{"formula": "amorphous In-Ga-Zn oxide (In:Ga:Zn = 2:2:1)", "case": "O atom (bonded to 1 In and 2 Ga at 1.85 to 2.12 Å), defect-free, quenched sample 8", "xc": "r²SCAN with semicore states", "remark": "such values missed their lab check; a learned potential made the glass", "¹⁷O quadrupole coupling constant (C_Q) [MHz]": 6.32}
{"formula": "gas-phase dissociative ionization e⁻ + CuCp → Cu⁺ + Cp + 2 e⁻", "xc": "CCSD(T)//ωB97X-D3(BJ)", "remark": "not checked against measurements", "thermodynamic threshold energy at 0 K [eV]": 10.37}
{"formula": "amorphous In-Ga-Zn-O (In:Ga:Zn = 4:2:3)", "case": "In atom (bonded to 5 O and 1 H; to 6 O without the defect; 1.91 Å from the defect) at interstitial H (charge -1; as H on metal; nearest metals In at 1.9 Å, In at 1.9 Å, Zn at 3.5 Å, Zn at 3.5 Å and In at 3.6 Å)", "xc": "HSE06 on r²SCAN geometries", "remark": "such values missed their lab check, which had only other elements; a learned potential made the glass; usually not the lowest form at this charge; includes a lasting rearrangement of the glass", "¹¹⁵In NMR quadrupolar coupling parameter C_Q [MHz]": 114}
{"formula": "the reaction SiF2CH3* → CH3* + SiF2* on Ru/Si-terminated CsCl-type RuSi(110)", "xc": "r²SCAN+rVV10//rev-vdW-DF2", "remark": "not checked against measurements", "ΔE_rxn (species adsorbed separately) [eV]": 0.65}
{"formula": "W (110), bare", "case": "reaction Hf(NMe2)4 → C8H23HfN4* + H* (by C-H scission; Hf(NMe2)4 = tetrakis(dimethylamido)hafnium) at a full inhibitor layer of methanesulfonic acid (bound by MeSO3H → CH3SO3* + ½ H2; 6.1 per nm²), less one molecule per cell,, cell footprint 1.48 nm²", "xc": "optB88-vdW//r²SCAN+rVV10", "remark": "not checked against measurements; a lower path may exist; an unconfirmed saddle; its electronic state is in doubt; the inhibitors move aside, over an unknown barrier", "transition-state energy relative to the adsorbed state [eV]": 1.70}
{"formula": "the aqueous cleavage of the Si-O bond of Si(OH)2-O in the ring Si(OH)2O(Si(OH)2O)2 (a cluster model of strained SiO2) by acid hydrolysis with H3O⁺", "case": "3 further explicit waters, etchant at 1 mol/L, associative path", "xc": "ωB97M-V/C-PCM//B3LYP-D4", "remark": "this method missed its lab check; the change with temperature is unreliable; probably too high, as the hydronium must stay beside the bond", "log₁₀(k_TST/s⁻¹) per bond (80 °C, [etchant] = 1 M)": -1.4, "log₁₀(k_TST/s⁻¹) per bond (160 °C, [etchant] = 1 M)": -0.9}
{"formula": "the aqueous cleavage of the Si-C bond of Si(OH)F2-CH2SiH3 (a cluster model of SiC or SiCO) by F⁻", "case": "3 further explicit waters, etchant at 1 mol/L, associative path", "xc": "ωB97M-V/C-PCM//B3LYP-D4", "remark": "this method missed its lab check", "maximum Gibbs energy rise from the reactants or any minimum to a later transition state at 25 °C [kJ/mol]": 131.6, "log₁₀(k_TST/s⁻¹) per bond (25 °C, [etchant] = 1 M)": -10.3}
{"formula": "clean (010)-oriented NiSi surface (Pnma convention, b shorter than a and c)", "case": "surface Ni atom (bonded to H and 5 Si, and to Si of the adsorbate; 0.2 Å above the adsorbate-free surface's top heavy atom) beside intact adsorbed SiH2(NMe2)2, at a coverage of 0.89/nm²", "xc": "RPBE ΔSCF on r²SCAN+rVV10 geometries", "remark": "its lab check passed, but had no case like this; the thin slab distorts; the surface is metastable, as it has a lower form", "ΔBE(Ni 2p3/2) vs. the substrate peak [eV]": -0.48}